DFT results

Task: estimate the OFR2 result for alpha-strontium.
Answer: net magnetization 0.0 Bohr magnetons per atom

Task: estimate the SCAN result for CsMnBr3 (P63/mmc) (remark: in its own antiferromagnetic order).
Answer: net magnetization 0.0 Bohr magnetons per atom

Q: What does PBE+D3 give for Co2VGa (Fm-3m)?
A: The net magnetization is 0.5 Bohr magnetons per atom.
Experimentally, it has a saturation moment per atom of 0.487 μB (at 4.2 or 5 K).

Q: What does PBE0 give for V<sub>5</sub>Ge<sub>3</sub> (I4/mcm) (remark: in its own antiferromagnetic order)?
A: The net magnetization is 0.0 Bohr magnetons per atom.

Q: What does hybrid DFT (HSE06) give for γ′-trinickel aluminide (Pm-3m)?
A: The net magnetization is 0.3 Bohr magnetons per atom.
When Ni3Al (Pm-3m) is measured, the saturation moment per atom is 0.0563 μB (magnetization measurement).

Q: What does r2SCAN+rVV10 give for A15 Nb<sub>3</sub>Pb?
A: The net magnetization is 0.1 Bohr magnetons per atom.

Task: estimate the BLYP result for NaCrSi<sub>2</sub>O<sub>6</sub> (C2/c) (remark: in its own antiferromagnetic order).
Answer: net magnetization 0.0 Bohr magnetons per atom

Q: What does OFR2 give for gamma-TiAl (P4/mmm)?
A: The net magnetization is 0.0 Bohr magnetons per atom.

Task: estimate the revPBE result for hcp dysprosium (remark: 4f moments left out).
Answer: net magnetization 0.0 Bohr magnetons per atom
In experiments on it, the saturation moment per atom is 10.33 μB.

Q: What does PBE0 give for CdCl2-type cobalt(II) chloride (remark: in its own antiferromagnetic order)?
A: The net magnetization is 0.0 Bohr magnetons per atom.

Q: What does hybrid DFT (HSE06) give for FeSi-type chromium monosilicide?
A: The net magnetization is 0.3 Bohr magnetons per atom.

Task: estimate the AM05 result for orthorhombic Ruddlesden–Popper La4310 (Cmce).
Answer: net magnetization 0.0 Bohr magnetons per atom